{"compound": "C18H8Se4", "space_group": "P21/c", "method": "HSE06+D3", "mass density [g/cm^3]": 2.276, "mean nearest-neighbor separation [Å]": 1.289, "a [Å]": 6.086, "b lattice parameter [Å]": 8.157, "c-axis length [Å]": 31.75, "β (conventional cell) [deg]": 90.76}
{"compound": "La₂YBiO₄Te₂", "space_group": "Amm2", "system": "[010] axis strained uniaxially by -1%", "method": "DFT (PBEsol)", "calculated VBM–CBM gap [eV]": 1.06}
{"compound": "PbS₃", "space_group": "P2₁/m", "system": "external pressure of 6 GPa", "method": "r2SCAN+rVV10", "longest S–X distance (X = first-shell neighbor) [Å]": 2.855, "ΔV/V0 [%]": -16.37}
{"compound": "Sr₂ZrNbO₆", "space_group": "C2/m", "method": "SOGGA11", "V/N [Å^3/atom]": 13.8}